Calculated properties

| compound | symmetry | system | method | result |
|---|---|---|---|---|
| tetragonal BaSr2Hf3O9 | P4/mmm | - | PBE0-1/3 | calculated band gap 6.81 eV |
| tetragonal Zr2FeIn | P4/mmm | - | PET-OMat-S (machine-learned potential) | volume 19.4 Å³/atom |
| SrAl2P2 | R-3m | on the lattice of SrIn2P2 | HSE06 | lowest optical phonon at the zone centre (negative if imaginary) 96.81 cm⁻¹ |
| chalcopyrite MgSnAs2 | I-42d | - | HSE06 | volume 27.7 Å³/atom |